Calculated properties

1L-phosphorene/1L-SiH | r²SCAN+rVV10 | binding energy: 10.32 meV/Å² | spacing: 2.70 Å | interface dipole: 0.029 eV
ZrOs2 on AlGaN2(10-10) | r2SCAN meta-GGA | interface energy: 1.03 J/m²
rhombohedral lanthanum aluminate (01-12)/CaMg₂As₂(0001) interface | r²SCAN+rVV10 | shortest distance across: 1.93 Å
hafnium digermanide (021)/AlGaAs₂(112) [zincblende (110)] interface | r²SCAN+rVV10 (remark: this method failed a lab check: work of separation) | work of separation: 0.85 J/m²